{"formula": "Ti₂InN MAX phase", "case": "+3% biaxial strain in the (0001) plane", "xc": "TPSS", "density of states within about 0.2 eV of the Fermi energy [states/eV per atom]": 0.582}
{"formula": "TiNiSi3", "sg": "Cmmm", "xc": "r²SCAN", "density of states within about 0.2 eV of the Fermi energy [states/eV per atom]": 0.262}
{"formula": "MnFe₄Pd₂Ni", "sg": "P4/mmm, No. 123", "xc": "MGGAC", "density of states within about 0.2 eV of the Fermi energy [states/eV per atom]": 0.638, "spin polarization near E_F [%]": -59.78, "largest atomic spin magnetic moment [μB]": 3.640}
{"formula": "cubic Laves phase ZrFe₂", "xc": "GGA-PBEsol", "density of states within about 0.2 eV of the Fermi energy [states/eV per atom]": 0.892, "spin polarization near E_F [%]": -19.23, "largest atomic spin magnetic moment [μB]": 1.710, "experimental value": "ordered moment = 1.56 μB (MgCu2 type, for Fe)"}
{"formula": "Ca2TiBiSe6", "sg": "R-3", "xc": "GGA-PBEsol", "remark": "doubtful: the average over energy may be far from the value at the Fermi level itself, and can even change the other way", "density of states within about 0.2 eV of the Fermi energy [states/eV per atom]": 0.583}
{"formula": "Ag₅Pd₃Al", "sg": "Imm2, No. 44", "case": "-1.2% biaxial strain in the (010) plane", "xc": "OFR2", "density of states within about 0.2 eV of the Fermi energy [states/eV per atom]": 0.286}
{"formula": "Nb₇Ge", "sg": "I4/mmm, No. 139", "case": "+1.5% uniaxial strain along [110]", "xc": "r²SCAN", "density of states within about 0.2 eV of the Fermi energy [states/eV per atom]": 1.105, "ΔE vs. the undeformed cell [meV per atom]": 1.209, "uniaxial stress (tension positive) [GPa]": 1.663}
{"formula": "NbCr₂Se₅S", "sg": "Cm, No. 8", "case": "+1% uniaxial strain along [010]", "xc": "rev-vdW-DF2", "density of states within about 0.2 eV of the Fermi energy [states/eV per atom]": 0.448, "spin polarization near E_F [%]": 29.44, "largest atomic spin magnetic moment [μB]": 2.507, "ΔE vs. the undeformed cell [meV per atom]": 0.490, "uniaxial stress (tension positive) [GPa]": 1.013}
{"formula": "Sc₆ZnSe₂", "sg": "P-62m, No. 189", "case": "on the lattice of Sc6ZnTe2", "xc": "OFR2", "density of states within about 0.2 eV of the Fermi energy [states/eV per atom]": 1.321}
{"formula": "TaCoNi₂", "sg": "Amm2, No. 38", "case": "+3% biaxial strain in the (001) plane", "xc": "r²SCAN", "density of states within about 0.2 eV of the Fermi energy [states/eV per atom]": 0.448, "ΔE vs. the undeformed cell [meV per atom]": 27.68, "mean in-plane stress σ_∥ (positive = tensile) [GPa]": 11.90}
{"formula": "ZrSnSe4", "sg": "P2/m", "case": "on the lattice of ZrPtSe4", "xc": "vdW-DF-C09", "density of states within about 0.2 eV of the Fermi energy [states/eV per atom]": 0.159}
{"formula": "ZrAgGe₂", "sg": "P4/nmm, No. 129", "xc": "GGA-PBEsol", "density of states within about 0.2 eV of the Fermi energy [states/eV per atom]": 0.418, "VRH shear modulus G [GPa]": 68.60, "Young's modulus (Voigt–Reuss–Hill average) [GPa]": 173.3, "elastic constant C11 [GPa]": 200.3, "elastic constant C12 [GPa]": 103.4, "elastic constant C13 [GPa]": 80.88}
{"formula": "ordered Hf₀.₅Ti₀.₅Zr₂Si₂", "sg": "P4/m, No. 83", "case": "+2% biaxial strain in the (001) plane", "xc": "GGA-PBEsol", "density of states within about 0.2 eV of the Fermi energy [states/eV per atom]": 0.860, "ΔE vs. the undeformed cell [meV per atom]": 9.904, "mean in-plane stress σ_∥ (positive = tensile) [GPa]": 4.318}
{"formula": "Sc5RhAu4", "sg": "P4/mmm", "xc": "DFT-LDA", "density of states within about 0.2 eV of the Fermi energy [states/eV per atom]": 0.748}
{"formula": "LuCdSn₂", "sg": "P4/nmm, No. 129", "xc": "r²SCAN", "density of states within about 0.2 eV of the Fermi energy [states/eV per atom]": 0.412}
{"formula": "Fe₃In₂", "sg": "R-3m, No. 166", "xc": "r²SCAN", "density of states within about 0.2 eV of the Fermi energy [states/eV per atom]": 0.782, "spin polarization near E_F [%]": -56.16, "largest atomic spin magnetic moment [μB]": 2.502}